Within RPBE//rev-vdW-DF2, the reaction Al(CH3CH(CH2)CH3)3* + TiCpCl3* → Al(CH3CH(CH2)CH3)3Cl* + TiCpCl2* on Al-terminated γ-TiAl(110) (remark: may include the slab's own magnetism; the program warned about an electronic state; a lower minimum lies just before the saddle; only an estimate, as no saddle converged) is found to have an activation barrier from the separately adsorbed reactants of 1.46 eV.
Within r2SCAN+rVV10//rev-vdW-DF2, the formation of HBr* and OH* from H₂O* and Br* on Si-terminated MoSi₂(10-11) (hexagonal phase) (remark: the same calculation in rev-vdW-DF2 missed its lab check; the surface itself rearranges) is found to have an activation barrier from the separately adsorbed reactants of 0.60 eV.
Within r2SCAN+rVV10//rev-vdW-DF2, the reaction cyclo[CCH2CH2CHCHCH2CH2CH]* + O* → cyclo[CCCH2CH2CHCHCH2CH2]* + OH* on Ru(0001) (remark: the same calculation in rev-vdW-DF2 missed its lab check) is found to have an activation barrier from the separately adsorbed reactants of 1.22 eV.
the reaction NH* + O* → OH* + N* on Ir(111) was studied in optB88-vdW//rev-vdW-DF2 (remark: the same calculation in rev-vdW-DF2 missed its lab check), where its activation barrier from the separately adsorbed reactants equals 1.59 eV.
the reaction MoO(C2H5)Cl2* + H* → MoOCl2* + C2H6* on Mo(110) was studied in r2SCAN+rVV10//rev-vdW-DF2 (remark: the same calculation in rev-vdW-DF2 missed its lab check; the saddle is only one stage's, and another may be higher; DFT didn't follow the whole path), where its activation barrier from the separately adsorbed reactants equals 1.51 eV.
the reaction Rh(C2H4)2(Cp)* + O* → Rh(C2H4)2* + cyclo[CH(O)CHCHCHCH]* on Rh(111) was studied in r2SCAN+rVV10//rev-vdW-DF2 (remark: the same calculation in rev-vdW-DF2 missed its lab check; the barrier may be too low, as DFT didn't follow the whole path; a lower minimum lies just before the saddle; only an estimate, as no saddle converged; the slab's lower magnetic state isn't used), where its activation barrier from the separately adsorbed reactants equals 0.47 eV.
Within optB88-vdW//rev-vdW-DF2, the reaction of Al(CH₃CH(CH₂)CH₃)2* with TiBr₄* to form Al(CH₃CH(CH₂)CH₃)2Br* and TiBr₃* on Al-terminated Al₃Ti(110) (remark: the same calculation in rev-vdW-DF2 missed its lab check; the program warned about an electronic state; close to its periodic image, so may depend on the cell's size; further bonds break past the saddle) is found to have an activation barrier from the separately adsorbed reactants of 0.47 eV.
Within optB88-vdW//rev-vdW-DF2, the β-Mo₂N(001) surface reaction Mo(NH₂)Br(ad) + H(ad) → Mo(NH₂)(ad) + HBr(ad) (Mo/N termination) (remark: the same calculation in rev-vdW-DF2 missed its lab check; the program warned about an electronic state; the saddle is only one stage's, and another may be higher; DFT didn't follow the whole path; the top lies below the separated reactants or products) is found to have an activation barrier from the separately adsorbed reactants of 2.63 eV.
Within r2SCAN+rVV10//rev-vdW-DF2, the surface reaction Si₂H₆* + I* → SiH₃SiH₂* + HI* on the Si-terminated NbSi₂(10-12) surface (remark: the same calculation in rev-vdW-DF2 missed its lab check; only an estimate, as no saddle converged) is found to have an activation barrier from the separately adsorbed reactants of 1.47 eV.
the reaction of adsorbed Ta(CH₃CH(CH₂)CH₃)I4 with adsorbed H to give adsorbed TaI₄ and CH₃CH(CH₃)CH₃ on Al-terminated Al₃Ta(110) was studied in optB88-vdW//rev-vdW-DF2 (remark: the same calculation in rev-vdW-DF2 missed its lab check), where its activation barrier from the separately adsorbed reactants equals 0.41 eV.
the surface step Si₃H₈* + Cl* → SiH₃SiH₂SiH₂* + HCl* on the Ni/Si-terminated (111) face of NiSi was studied in rev-vdW-DF2 (remark: this method missed its lab check), where its activation barrier from the separately adsorbed reactants equals 1.23 eV.
Within RPBE//rev-vdW-DF2, the reaction TiI4* + Si* → TiI3* + SiI* on Si-terminated TiSi(210) (axes b < c < a) is found to have an activation barrier from the separately adsorbed reactants of 0.34 eV.
the Langmuir–Hinshelwood step H* + Ti(N(CH₃)₂)(NH)* → HN(CH₃)₂* + Ti(NH)* on TiN(100) (N/Ti-terminated) was studied in RPBE//rev-vdW-DF2 (remark: the saddle is only one stage's, and another may be higher; DFT didn't follow the whole path), where its activation barrier from the separately adsorbed reactants equals 1.20 eV.